- amorphous C96H54 (a-C:H, [H] = 36 at.%), one Cl2 molecule, deepest energy well in a single cell, centered 1.5 Å from the closest atom of the undisturbed matrix, with a closest contact of 2.18 Å between Cl and H: PBE0-D3(BJ) on r²SCAN+rVV10 geometries (remark: not checked against measurements; the glass is a bond-switching model; for the intact gas, which may also react with the glass) insertion energy (from the gas phase, negative when bound) 1.42 eV
- O-terminated TiN(111) with 1 ML O on the sites of the next N layer and H on 1/3 of the O atoms, butanethiol adsorbed, in-plane cell area 0.93 nm²: r²SCAN+rVV10 shift in the slab cell's dipole moment caused by adsorption (positive end towards vacuum counted as positive) 0.01 e Å, Δφ on adsorption -0.02 eV, zero-point energy (ZPE) contribution to the adsorption energy 0.04 eV, adsorption entropy ΔS_ads at 250 °C and 1 bar, harmonic approximation -180 J/(mol K)
- clean W(110) compared with amorphous SiO2 with an OH density of 4.1 nm⁻², initial uptake of trimethylaluminium after the inhibitor bis(dimethylamino)dimethylsilane (100 Pa; a layer with a one-molecule gap in each cell wherever it stays), precursor partial pressure 10 Pa: transition-state theory on optB88-vdW//r²SCAN+rVV10 (no better than guessing on published processes) (remark: r2SCAN+rVV10 missed its lab check on sticking probabilities; first steps on ideal surfaces, not a film's selectivity; one patch of a glass that a learned potential made; the slab has a lower form; this approach missed its lab check on selectivity; uptake on SiO2 may be too high; uptake on W(110) may be too high) log10 uptake rate on W(110) minus log10 uptake rate on SiO2 at 150 °C 0.1, log10 uptake rate on W(110) minus log10 uptake rate on SiO2 at 250 °C 0.4
- ZrO2:Gd (Pca2₁, 6.25% cation-site substitution, 1.56% of O sites vacant for charge balance), epitaxially strained to the (111) plane of the polar phase at +2% biaxial strain, in its own lowest-energy orientation, single Zr30Gd2O63 SQS: r²SCAN+rVV10 average Bader charge of Gd 2.22 e, average Bader charge of Zr 2.69 e, average Bader charge of O -1.35 e
- antipolar Pbca phase of Hf0.5Zr0.5O2 with 6.25% cation-site Ga and 3.12% anion-site F substitution, 0 GPa, Hf15Zr15Ga2O62F2 quasirandom supercell, single configuration: r²SCAN+rVV10 Ga effective coordination number 5.5, mean bond length of gallium atoms 2.020 angstrom, Hf effective coordination number 6.8, mean bond length of hafnium atoms 2.135 angstrom, Zr effective coordination number 6.8, mean bond length of zirconium atoms 2.143 angstrom
- elementary step WOCl4(ads) + H(ads) → WOCl3(ads) + HCl(ads) on tetragonal WSi2(112) with Si termination: harmonic transition-state theory on r²SCAN+rVV10//rev-vdW-DF2 (remark: the same calculation in rev-vdW-DF2 missed its lab check on barriers; the surface itself rearranges; the saddle is only one stage's, and another may be higher; a lower path, on which other bonds change too, may exist; the barrier may be far too high, as the path may not begin at the reactant's lowest pose; DFT didn't follow the whole path) lg(k_rev/s⁻¹) at 300 °C, site-normalised, unit coverages -0.7
- H2O* dissociation into OH* and H* on the Si-terminated (112) surface of tetragonal MoSi2 with 12.1 preadsorbed O atoms per nm², slab cell with a surface area of 1.24 nm²: rev-vdW-DF2 (remark: the layer has a lower arrangement that the search missed; the surface itself rearranges; may include a further rebuilding of the surface) d_TS(O-H), breaking bond 1.41 angstrom, TS imaginary mode frequency with a frozen slab (absolute value) 1110 1/cm, net charge on the adsorbate at the saddle point (Bader partitioning) -0.60 e, ZPE correction to the forward barrier -0.16 eV
- amorphous 1:2:1 indium-gallium-zinc oxide, O atom (bonded to 1 Ga and 2 Zn; 3.36 Å from the defect) at an O vacancy holding one H (charge +1; as H on metal; the missing O was bonded to 1 Ga and 3 Zn; nearest metals Zn at 1.7 Å, Zn at 1.9 Å, Zn at 2.1 Å, Ga at 2.7 Å and In at 3.5 Å): DFT-r2SCAN (remark: not checked against measurements; a learned potential made the glass; without the cell's charged background, about 0.2 eV higher per unit of positive charge; with the core hole its sign may differ) O 1s binding energy shift in the initial-state approximation, relative to the O mean in the pristine film -0.59 eV, O 1s BE shift (initial state only, same atom, defective minus pristine) 0.04 eV
- amorphous 2:2:1 indium-gallium-zinc oxide, pristine: LAK on r²SCAN geometries (remark: such values missed their lab check, which had only other elements; a learned potential made the glass) site-averaged absolute QCC (C_Q) of In-115, mean across 8 quenched structures 206 MHz, average magnitude of the ¹¹⁵In quadrupole coupling constant C_Q, lowest of 8 melt-quenched structures 189 MHz, mean absolute C_Q(¹¹⁵In), max. of 8 quenched samples 227 MHz, scatter (1σ) of the mean size of the quadrupole coupling C_Q of ¹¹⁵In (over 8 quenched samples) 13 MHz
- a free-standing (011) film of 6 cation layers cut from polar orthorhombic (Pca21) Hf0.5Zr0.5O2, polar axis c, Hf and Zr in alternate planes, with 1 × (F⁻ added on the positive face and O replaced by F on the negative face) per 37 Å² cell: r²SCAN+rVV10 (remark: not checked against measurements) polar displacement ratio u_mid/u_bulk (mid-film component along u_bulk) 107 %, magnitude of the in-plane cation off-centering relative to the anions at the slab center 0.222 angstrom, u_cation − u_anion at the slab center, projected on the normal pointing to the positive face 0.218 angstrom
- isolated neutral Y–Cs atom pair, lowest state found, referenced to the free atoms: scalar-relativistic LDA (remark: not checked against measurements) interatomic potential at 1.4 Å 64.91 eV, interatomic potential at 1.5 Å 45.50 eV, interatomic potential at 1.6 Å 32.11 eV, interatomic potential at 1.8 Å 15.90 eV, interatomic potential at 2 Å 7.483 eV, interatomic potential at 2.2 Å 3.276 eV
- amorphous 1:3:2 indium-gallium-zinc oxide, O atom (bonded to 1 In and 2 Ga at 1.85 to 2.21 Å), pristine, quenched model 2: r²SCAN with semicore states (remark: such values missed their lab check; a learned potential made the glass) ¹⁷O QCC (C_Q) 5.38 MHz